Calculated properties

Formula; Space group; System; Theory; Remark; Result
Mo2C; Pbcn, orthorhombic; interstitial S diffusion, host C pushed off its site and replaced by S in the relaxed initial state; DFT-r2SCAN; "not checked against measurements; the lowest interstitial has a host atom off its site, which may take a high barrier to reach; in the undisturbed crystal it would dissolve less, bind to vacancies more strongly and perhaps move faster; reaching this path from the most stable site may cost more"; "[001] migration barrier ΔE_mig without zero-point vibrational energy (ZPVE) 1.19 eV; [001] migration barrier ΔE_mig including zero-point vibrational energy (ZPVE) 1.17 eV"
VSi2; P6_222, hexagonal; interstitial F diffusion; r²SCAN+rVV10 on rescaled r²SCAN geometries; "not checked against measurements; reaching this path from the most stable site may cost more"; "[001] migration barrier ΔE_mig without zero-point vibrational energy (ZPVE) 0.54 eV; energy barrier for [001] diffusion with zero-point vibrational energy from r2SCAN 0.52 eV"